Calculated properties

PBEsol predicts that HfV3Ru4 in P4/mmm has a mean atomic volume of 14.0 Å^3/atom.